Calculated properties

r²SCAN+rVV10 predicts that amorphous (In2O3)0.429(MgO)0.314(ZnO)0.157(SnO2)0.1 (remark: a learned potential made the glass) has a density of 6.105 g/cm³, a Young's modulus of 112 GPa, a mean coordination of the cations of 5.26, a mean bond length of 2.114 Å and a formation energy of -1.95 eV/atom.
r²SCAN+rVV10 gives amorphous (Sc2O3)0.281(Ta2O5)0.281(HfO2)0.359(ZrO2)0.078 (remark: a learned potential made the glass) a density of 6.955 g/cm³, a Young's modulus of 127 GPa, a mean coordination of the cations of 6.04, a mean bond length of 2.063 Å and a formation energy of -3.48 eV/atom.
r²SCAN+rVV10 gives amorphous Si59Al30Zr11 oxynitride with 34% N (remark: a learned potential made the glass) a density of 3.172 g/cm³, a Young's modulus of 149 GPa, a mean coordination of the cations of 4.31, a mean bond length of 1.799 Å and a formation energy of -2.38 eV/atom.
r²SCAN+rVV10 predicts that amorphous Ge22As29Sb10Te39 (remark: a learned potential made the glass) has a density of 5.389 g/cm³, a Young's modulus of 26.2 GPa, a mean coordination of 2.88, a mean bond length of 2.636 Å and a formation energy of 0.0666 eV/atom.